According to r2SCAN+rVV10, the reaction Si-N + HCl → Si-Cl + H-N of one molecule with one Si-N bond in hydrogenated amorphous silicon carbonitride (SiCN:H) with 39% H (modelled as Si36N22C28H54) (mean over 3 typical bonds) (remark: barely checked against measurements; the glass is a bond-switching model; probably about 0.2 eV too low, to judge by coupled cluster on molecules; many such bonds gave no path; at some sites a higher saddle may lie on the way; at some sites the molecule is no longer intact at the start) has an activation energy Ea from the lowest-energy pre-reaction state at the bond of 1.04 eV.

At the RPBE ΔSCF on r2SCAN+rVV10 geometries level, a Mo atom (in Cl2MoO2; bonded to 2 O and 2 Cl, and to 2 Ru of the surface) of reacted MoO2Cl2 (split into Cl2MoO (on Al and Ru) and O (on Al and Ru)) on pristine RuAl(110) (coverage 1.00 per nm²) (remark: not checked against measurements; other products may be lower; less sure for a transition metal in a compound) shows a Mo 3d5/2 core-electron binding energy shift (ΔCEBE) from Mo attached to 2 O and 2 Cl in an isolated MoO₂Cl₂ molecule after adding the work function of the surface without adsorbate of -5.36 eV.

According to HSE, oxygen interstitial in melt-quenched amorphous InGaZnO₄ (270 K/ps) (at a site where it rests at charge 0 as a peroxide ion, with O bonded to Zn at 2.00 Å, In at 2.09 Å, and O bonded to In at 2.12 Å, Zn at 2.27 Å, Zn at 2.32 Å, Fermi level at the conduction band minimum, against ½O2) (remark: a learned potential made the glass; not checked against measurements, and a related check on crystals missed; a single hole may be bound too weakly; one site in one model; includes a lasting rearrangement of the glass) has an E_f (q = -1) of -0.55 eV.

According to r2SCAN+rVV10, wurtzite Zn₀.₆₇Mg₀.₃₃O:Ce with 2.08% cation-site substitution and 2.08% of cation sites vacant for charge compensation (stress-free, one quasi-random Zn30Mg16CeO48 cell) (remark: not checked against measurements) has an electromechanical coupling coefficient k_t² of 14.1 %.

According to one-shot HSE06 on r2SCAN+rVV10 orbitals and geometries, a free-standing (011) film of 8 cation layers cut from polar orthorhombic (Pca21) ZrO2 (polar axis c, with 3 NH3 taken up on each face per 38 Å² cell) (remark: not checked against measurements) has an energy of the uncleaved crystal above the bulk monoclinic phase (space group P21/c) of 62.4 meV per cation.

At the r2SCAN ΔSCF on r2SCAN+rVV10 geometries level, a C atom (bonded to 2 F, and to O and Al of the surface) of intact adsorbed CF2 on am-Al₂O₃ with a surface OH concentration of 7.2 per nm² (coverage 0.90 per nm²) (remark: not checked against measurements; one small patch, and a learned potential made the glass; the surface is metastable, as it has a lower form; at best metastable, as a reacted form is lower; a bond of the surface opens) shows a XPS chemical shift of C 1s vs. C bonded to 2 F in CF₂(g) of -3.95 eV, a C 1s BE shift, initial-state part (reference: C bonded to 2 F in gas-phase CF₂) of -1.36 eV and a C 1s BE shift due to final-state effects, referenced to C with 2 bonded F neighbors in CF₂ vapor of -2.59 eV.

At the DD-r2SCAN level, Au_Si-Te_Si in diamond cubic silicon [Fd3̄m] (net spin 2 μB at charge +1 and 1 μB at charge 0) (remark: the spin is unsure; such barriers missed their lab check, and real ones can be far lower) shows a Marcus activation energy for electron capture by the defect in charge state +1 of 0.46 eV and a Marcus activation energy for hole capture by the defect in charge state 0 of 0.16 eV.

According to RPBE//r2SCAN+rVV10, the etch step (*O)3SiH + HF(g) + H2O(g) → (*O)3SiF + H2(g) + H2O(g) (HF replacing H, with H2O as the proton's relay) on α-cristobalite SiO2(101) with 4.9 Si-H per nm² (1.63 nm² cell) (remark: not checked against measurements) has a total adsorption energy of the two co-adsorbed reactants (negative for exothermic adsorption) of -0.25 eV, a ΔE (separated reactants → separated products) of -1.24 eV, an adsorbed product complex energy with respect to the isolated reactants of -1.23 eV and an energy cost of releasing both volatile products from the surface into the gas phase of 0.00 eV.

At the HISS level, O vacancy near the amorphous Al₂O₃/amorphous SiO₂ interface (3.7 Å into the amorphous Al2O3 from interface 1, at a site bonded to 3 Al) (remark: one site in one model; shallow levels aren't counted; includes a wider rearrangement of the stack; a lower structure may be missing) shows a stable charge state q at EF = EV (amorphous Al₂O₃) of 2 e and a defect charge state with the Fermi level at the conduction band edge of amorphous Al₂O₃ of 0.00 e.

At the r2SCAN+rVV10 on rescaled rev-vdW-DF2 geometries level, N in place of one Ti atom 2.2 Å below the TiN(100) surface (N relaxes off the site) (remark: the same calculation in rev-vdW-DF2 missed its lab check on pure metals) shows a ΔE_sub (N from NH₃(g) − 3/2 H₂(g), Ti to Ti(s)) of 5.04 eV.

At the rev-vdW-DF2 level, *CH₃C(CH₂)C(CH₃)CHO → *CH₃C(CH)C(CH₃)CHO + *H over Ru(101̄5) (remark: this method missed its lab check) shows an Ea from the adsorbed reactant of 0.90 eV.

At the RPBE on r2SCAN+rVV10 geometries level, one V atom on suspended single-layer 1H-MoS₂ containing one Mo vacancy (remark: not checked against measurements; leaving the opening costs more) shows an activation energy for penetration of the sheet from its lowest-energy site of 5.83 eV.

At the r2SCAN+rVV10 level, SiMe3(NMe2) adsorbed on bare InP(110) (coverage 0.68 per nm², intact) shows a q_ads (Bader, net) of 0.06 e and a change in vacuum level on adsorption of -0.86 eV.

At the ωB97M-V/SMD//B3LYP-D4 level, the cleavage of the Ge-H bond in GeH₂(GeH₃)-H (Ge cluster model) by aqueous HF₂⁻ (3 further explicit waters, etchant at 1 mol/L, direct path with no adduct) (remark: this method missed its lab check) shows an electronic energy of the entrance-channel complex relative to the separated-reactant asymptote of -18.9 kJ mol⁻¹, an electronic energy of the transition state relative to the separated reactants (Ge-F forms, Ge-H breaks and H transfer) of 84.1 kJ/mol and an electronic energy ΔE of the product complex referenced to the free reactants of -20.3 kJ mol⁻¹.

According to transition-state theory on r2SCAN+rVV10, the reaction Mo(PhEt)2 → Mo(PhEt)* + PhEt (Mo(PhEt)2 = bis(ethylbenzene)molybdenum) on amorphous Ta₂O₅ film surface with an areal OH density of 4.7/nm² (1.27 nm² cell, gas at 10 Pa) (remark: this method missed its lab check on sticking probabilities; a lower path may exist; crowded by its periodic images; from a constrained structure, not a true saddle; one patch of a glass that a learned potential made; the slab has a lower form; with estimated vibrations) has a base-10 logarithm of the per-site net rate in s⁻¹ at 150 °C, assuming no competing reactions of -17.5, a base-10 logarithm of the per-site net rate in s⁻¹ at 250 °C, assuming no competing reactions of -13.8, a base-10 logarithm of the per-site net rate in s⁻¹ at 350 °C, assuming no competing reactions of -11.9 and a base-10 logarithm of the per-site net rate in s⁻¹ at 450 °C, assuming no competing reactions of -10.5.

According to GGA-PBEsol, calcium- and titanium-codoped wurtzite AlN, with 8.33% and 8.33% of cation sites occupied, respectively ((0001) film at +3% biaxial strain, one quasi-random Al40Ca4Ti4N48 cell, single domain) (remark: the same calculation in r2SCAN+rVV10 missed its lab check) has a d33,eff of a clamped film along the film normal of 13.85 pm/V.